Simulation summary

monoclinic Ga6P2AsSb3 (space group Pm)
functional: PW91
E_f: -0.23 eV per atom

monoclinic vanadium(V) oxyfluoride (space group P2_1/c)
functional: HSEsol
calculated bandgap energy: 5.18 eV

hexagonal SnMgNa2 (space group P6_3/mmc), -1% [0001] uniaxial strain
functional: PBEsol
remark: without LO-TO splitting
top zone-centre optical mode: 212 cm^-1

trigonal MoTaS3Se (space group P3m1), (0001) in-plane biaxial strain of -2%
functional: PBE+D3(BJ)
DOS within ~0.2 eV of EF: 0.453 states/eV per atom
ΔE vs. the undeformed cell: 12.74 meV per atom
half-trace of the in-plane stress tensor (compression negative): -5.454 GPa

WPb2 (space group P6222), +2% biaxial strain in the (0001) plane
functional: EAM (force field)
volume: 26.5 Å^3/atom

TaMoIr3Co3 (space group Amm2)
functional: MACE-MPA-0 (machine-learned potential)
remark: without LO-TO splitting
top zone-centre optical mode: 210 cm^-1

P-copper tungsten sulfide, (001) in-plane biaxial strain of +1.5%
functional: PBE+D3(BJ)
lattice strain perpendicular to the (001) planes: -0.879 %

hcp iron (space group P6_3/mmc), (0001) in-plane biaxial strain of +1.5%
functional: PET-MAD-S 1.6 (machine-learned potential)
remark: without LO-TO splitting
top zone-centre optical mode: 304 cm^-1